Computed values

| formula | space group | functional | result |
|---|---|---|---|
| LaRuAl3 | P63/mmc | DFT-r2SCAN | (ρλ)_max (worst transport axis) 80.1 ×10⁻¹⁶ Ω m² |
| strontium nickel ruthenium oxide (SrNiRuO₆) | C2, no. 5 | r2SCAN+U | μ_Ni 0.04 μ_B; μ_Ru 0.95 μ_B |
| Ta-Ni-Pt compound TaNiPt₆ | Fmmm, no. 69 | DFT-r2SCAN | 5d-projected local density of states at the Fermi level per eV per tantalum atom 0.30; 3d-projected local density of states at the Fermi level per eV per nickel atom 1.25; 5d-projected local density of states at the Fermi level per eV per platinum atom 0.56 |
| Na₆Pb₃P₄S₁₆ | R3m, no. 160 | DFT-r2SCAN | Bader partial charge averaged over Na sites 0.88 e; Bader partial charge averaged over Pb sites 1.12 e; Bader partial charge averaged over P sites 1.52 e; Bader partial charge averaged over S sites -0.92 e |
| lanthanum gold hydride (LaAuH) | P4/nmm, no. 129 | DFT-r2SCAN | shortest La–H bond length 2.44 Å; shortest La–Au bond length 3.12 Å |
| Mg-W-Ru compound MgWRu₂ | Fm3̄m, no. 225 | DFT-r2SCAN | unscreened free-carrier plasma energy ħω_p 2.26 eV; first (lowest) plasmon energy 20.41 eV; solar absorptance of an opaque sample 42 %; fraction of daylight transmitted by a 10-nm-thick film 10 %; mean imaginary part of the interband dielectric function from 800 to 2500 nm 25 |
| zinc titanium niobium oxide (ZnTiNb₂O₈) | P2, no. 3 | DFT-r2SCAN | 3d-projected electron count per Zn site in the occupied bands 9.9; normalized first moment of the occupied Zn 3d projected density of states about the VBM -4.01 eV; 3d-projected electron count per Ti site in the occupied bands 1.9; normalized first moment of the occupied Ti 3d projected density of states about the VBM -3.22 eV; 4d-projected electron count per Nb site in the occupied bands 2.5; normalized first moment of the occupied Nb 4d projected density of states about the VBM -3.86 eV |
| V4GaAl4 | I4/mmm | DFT-r2SCAN | stiffness matrix element C11 235 GPa; stiffness matrix element C12 26.3 GPa; stiffness matrix element C13 75.2 GPa; stiffness matrix element C33 168 GPa; stiffness matrix element C44 95.6 GPa; stiffness matrix element C66 70.8 GPa |
| KAs₂Se₄ | P1̄, no. 2 | r2SCAN+rVV10 | average Bader volume of K 21.6 Å3; average Bader volume of As 21.1 Å3; average Bader volume of Se 30.8 Å3 |
| Ti-Rh-Ga compound Ti₁₂RhGa₃ | P4/mmm, no. 123 | DFT-r2SCAN | net spin moment 0.0 μB per atom |
| Cs₂OsBr₂F₄ | Fmmm, no. 69 | r2SCAN+rVV10 | electron DOS effective mass 12 m0; N_C (300 K) 1e+21 per cm³; energy of the next same-spin conduction band above the lowest conduction band 0.36 eV; effective mass of a hole (m*_h) 3.7 m0; m_h* (DOS) 4.4 m0; effective density of states at the valence band edge at 300 K 2.3e+20 per cm³ |
| CsCu2PtCl8 | R-3 | r2SCAN+U+rVV10 | 3p-projected electron count per Cl site in the occupied bands 5.4; occupied Cl 3p band centre relative to E_F -2.91 eV |
| vanadium molybdenum germanide (V₆MoGe) | Cmmm, no. 65 | DFT-r2SCAN | ε_2 at 3 eV excluding the intraband (Drude) term 27; ε_2 at 5 eV excluding the intraband (Drude) term 11 |
| SrBiSbO₆ | P3̄1c, no. 163 | GW (G0W0 from r2SCAN) | calculated minimum direct energy gap 4.07 eV; Z_VBM 0.74; quasi-particle pole strength at the conduction band bottom 0.80; calculated band gap including spin-orbit coupling 3.95 eV; calculated lowest direct energy gap with spin–orbit effects 4.09 eV |
| Y₆Te₃Se₂S | C2/m, no. 12 | r2SCAN+rVV10 | zz component of the Se electric-field-gradient tensor in its principal axis system -2.01 ×10²¹ V/m²; electric field gradient asymmetry η at the selenium nucleus 0.22; zz component of the S electric-field-gradient tensor in its principal axis system -0.42 ×10²¹ V/m²; electric field gradient asymmetry η at the sulfur nucleus 0.60; S quadrupolar coupling magnitude 0.713 MHz; position of the highest-frequency peak in the sulfur NQR spectrum 0.377 MHz |
| LaRuRhAs2 | I-4m2 | DFT-r2SCAN | bulk modulus B 112 GPa |
| potassium yttrium manganese oxide (KY₂MnO₅) | Immm, no. 71 | DFT-HSE06 | calculated minimum direct energy gap 2.50 eV |
| Rb₂NaSbCl₆ | Fm3̄m, no. 225 | r2SCAN+rVV10 | 4p-projected electron count per Rb site in the occupied bands 6.0; normalized first moment of the occupied Rb 4p projected density of states about the VBM -10.07 eV; 5s-projected electron count per Sb site in the occupied bands 2.0; normalized first moment of the occupied Sb 5s projected density of states about the VBM -6.97 eV; 5p-projected electron count per Sb site in the occupied bands 1.9; 3p-projected electron count per Cl site in the occupied bands 5.6 |
| cesium thallium calcium chloride (Cs₂TlCaCl₅) | P4/mmm, no. 123 | r2SCAN+rVV10 | average Bader volume of Cs 38.5 Å3; average Bader volume of Tl 39.2 Å3; average Bader volume of Ca 12.2 Å3; average Bader volume of Cl 35.8 Å3 |
| cerium iron chloride (CeFeCl₆) | C2/m, no. 12 | r2SCAN+U+rVV10 | mean Fe spin magnetic moment including the spin polarization it induces 4 μ_B |
| Cr-Mn-Al compound Cr₄Mn₅Al | P4/mmm, no. 123 | DFT-r2SCAN | net spin moment 0.7 μB per atom |
| zinc diselenite (ZnSe₂O₅) | C2/c, no. 15 | DFT-r2SCAN | average Bader volume of Zn 9.0 Å3; average Bader volume of Se 14.5 Å3; average Bader volume of O 13.9 Å3 |
| ZnPtTeO₆ | P3̄1c, no. 163 | DFT-HSE06 | calculated minimum direct energy gap 3.79 eV; calculated band gap including spin-orbit coupling 3.28 eV; calculated lowest direct energy gap with spin–orbit effects 3.66 eV |
| Li-Au-Cd compound Li₂Au₅Cd | I4/mmm, no. 139 | DFT-r2SCAN | total DOS at the Fermi energy calculated with SOC 0.29 per eV per atom |